Computed values

At the r²SCAN level, hexagonal Er3Ni7B2 in P63/mmc shows an ε″ (interband, 0.5 eV) of 47, an ε″ (interband, 0.75 eV) of 60, an ε″ (interband, 1 eV) of 52, an ε″ (interband, 1.25 eV) of 38, an ε″ (interband, 1.5 eV) of 32 and an ε″ (interband, 2 eV) of 22.
At the r²SCAN level, orthorhombic CoGa2Al6 in Immm shows an unscreened intraband plasma energy of 4.73 eV, a smallest eigenvalue of the unscreened plasma frequency tensor of 4.57 eV, a ħω of the lowest plasmon of 15.44 eV, a percentage of solar radiation absorbed by an opaque slab of 44 %, a luminous transmittance T_lum for a 10 nm thin film of 12 % and a bandwidth of hyperbolic dispersion of 0.00 eV.